| Crystal | System | Theory | Remark | Reaction enthalpy at 298 K [eV] |
|---|---|---|---|---|
| reaction Ir(CH2CHCHCH2)Cp(g) + 47/4 O2(g) → Ir(s) + 9 CO2(g) + 11/2 H2O(g) | - | CCSD(T) with measured sublimation enthalpies | - | -53.47 |
| the reaction Rh(EtCp)(chd)(g) + 2 HCHO(g) → Rh(s) + C6H6(g) + 7/2 C2H2(g) + 2 CO(g) + 4 H2(g) | chd: 1,3-cyclohexadiene | ωB97M(2) with measured sublimation enthalpies | the same calculation in ωB97M-V missed its lab check | 7.83 |
| reaction TiCpCl3(g) + 7/6 Si3H8(g) → TiSi2(s) + CpH(g) + 3/2 SiCl2(g) + 25/6 H2(g) | - | CCSD(T) with measured sublimation enthalpies and rev-vdW-DF2's formation energy of the solid | - | 1.99 |
| reaction Ru(tmm)(CO)3(g) + 4 SiHCl3(g) → RuSi(s) + 3 SiCl4(g) + 2 C2H2(g) + 3 CO(g) + 3 H2(g) | tmm: trimethylenemethane | CCSD(T) with measured sublimation enthalpies and rev-vdW-DF2's formation energy of the solid | - | 4.07 |
| reaction MoCp(CO)2(NO)(g) + 3 HCOOH(g) → Mo(s) + HCN(g) + 9 CO(g) + 5 H2(g) | - | CCSD(T) with measured sublimation enthalpies | - | 4.80 |
| the reaction Ni(tmeda)Cl2(g) + 5/2 SiH3N(CH3)2(g) → NiSi2(s) + tmeda(g) + 1/2 SiCl4(g) + 5/2 CH3NCH2(g) + 5 H2(g) | tmeda: tetramethylethylenediamine | ωB97M(2) with measured sublimation enthalpies and rev-vdW-DF2's formation energy of the solid | the same calculation in ωB97M-V missed its lab check | 2.00 |
| reaction CoH(PF3)4(g) + 1/2 AlCl3(g) → Co(s) + 1/2 AlCl(g) + 4 PF3(g) + HCl(g) | - | ωB97M(2) with measured sublimation enthalpies | the same calculation in ωB97M-V missed its lab check | 5.81 |
| reaction Nb(CH3)3Cl2(g) + 6 SiH2I2(g) → NbSi2(s) + 3 SiI4(g) + SiCl2(g) + 9/2 H2(g) + 3 CH4(g) | - | ωB97M-V with measured sublimation enthalpies and rev-vdW-DF2's formation energy of the solid | this method missed its lab check | -3.89 |
| the reaction Ni(Me-amd)2(g) → Ni(s) + 2 CH3NCCH2(g) + 2 HCN(g) + 3 H2(g) | Me-amd: N,N'-dimethylacetamidinate | ωB97M(2) with measured sublimation enthalpies | the same calculation in ωB97M-V missed its lab check | 5.91 |
| reaction Ti(C6H6)2(g) + 3/2 [AlI3]2(g) + 9/2 H2(g) → Al3Ti(s) + 2 C6H6(g) + 9 HI(g) | - | CCSD(T) with measured sublimation enthalpies and rev-vdW-DF2's formation energy of the solid | - | 8.71 |
| reaction Ru(cod)(CO)3(g) + 19 H2O(g) → Ru(s) + 11 CO2(g) + 25 H2(g) | cod: 1,5-cyclooctadiene | CCSD(T) with measured sublimation enthalpies | - | 7.37 |
| reaction 3 RhF6(g) + 17/6 Si3H8(g) → Rh3Si4(s) + 9/2 SiF4(g) + 34/3 H2(g) | - | ωB97M-V with measured sublimation enthalpies and rev-vdW-DF2's formation energy of the solid | this method missed its lab check | -62.17 |
| the reaction MoF6(g) + 7 SiH2Cl2(g) → MoSi2(s) + 7/2 SiCl4(g) + 3/2 SiF4(g) + 7 H2(g) | - | ωB97M(2) with measured sublimation enthalpies and rev-vdW-DF2's formation energy of the solid | the same calculation in ωB97M-V missed its lab check | -10.02 |
| reaction 2 Ru(acac)3(g) + 15 H2(g) + 3 SiH4(g) → Ru2Si3(s) + 15 C2H4(g) + 12 H2O(g) | acac: acetylacetonate | ωB97M(2) with measured sublimation enthalpies and rev-vdW-DF2's formation energy of the solid | the same calculation in ωB97M-V missed its lab check | -2.74 |
| the reaction 1/2 [RhCl(CO)2]2(g) + 3/2 [Al(CH3)2Cl]2(g) + 2 H2(g) → RhAl(s) + 2 Al(CH3)Cl2(g) + 2 CO(g) + 4 CH4(g) | - | ωB97M-V with measured sublimation enthalpies and rev-vdW-DF2's formation energy of the solid | this method missed its lab check | -2.67 |
| reaction Ru(EtCp)2(g) + Al(CH3)3(g) → RuAl(s) + 2.12 cyclo[C(CHCH3)CHCHCHCH](g) + 7/10 H2(g) + 2.16 CH4(g) | - | CCSD(T) with measured sublimation enthalpies and rev-vdW-DF2's formation energy of the solid | - | 0.66 |
| reaction 5 Nb(CH3O)5(g) + 3 SiHCl3(g) → Nb5Si3(s) + 25 CO(g) + 69/2 H2(g) + 9 HCl(g) | - | ωB97M(2) with measured sublimation enthalpies and rev-vdW-DF2's formation energy of the solid | the same calculation in ωB97M-V missed its lab check | 40.21 |
| reaction 3 [AlH(CH3)2]2(g) + 1/2 [ScI3]2(g) → Al3Sc(s) + 3 AlI(g) + 3 H2(g) + 12 CH3(g) | - | ωB97M-V with measured sublimation enthalpies and rev-vdW-DF2's formation energy of the solid | this method missed its lab check | 27.24 |
| reaction Ru(tmm)(CO)3(g) + 3 [AlH(CH3)2]2(g) → RuAl6(s) + CH3C(CH2)CH3(g) + 3 CO(g) + 2 H2(g) + 12 CH3(g) | tmm: trimethylenemethane | CCSD(T) with measured sublimation enthalpies and rev-vdW-DF2's formation energy of the solid | - | 20.39 |
| reaction 2 Ni(EtCp)2(g) + 4 SiHCl3(g) → Ni2Si(s) + 4 EtCpH(g) + 3 SiCl4(g) | EtCpH: 1-ethylcyclopentadiene | ωB97M(2) with measured sublimation enthalpies and rev-vdW-DF2's formation energy of the solid | the same calculation in ωB97M-V missed its lab check | -1.27 |
| reaction IrH(PF3)4(g) + 2 SiH3Cl(g) → IrSi(s) + 4 PF3(g) + SiCl2(g) + 7/2 H2(g) | - | CCSD(T) with measured sublimation enthalpies and rev-vdW-DF2's formation energy of the solid | - | 2.43 |
| the reaction CoH(PF3)4(g) + 2 SiH2I2(g) → CoSi(s) + SiI4(g) + 4 PF3(g) + 5/2 H2(g) | - | ωB97M-V with measured sublimation enthalpies and rev-vdW-DF2's formation energy of the solid | this method missed its lab check | -0.50 |